Calculated properties

[PBE] YScAl2N4 (space group Pmm2) (remark: doubtful: it includes the strain energy of another functional's geometry): ΔHf = -1.30 eV per atom
[LDA] SnSeS (space group #10): highest Gamma-point phonon wavenumber of the calculated cell = 304.9 1/cm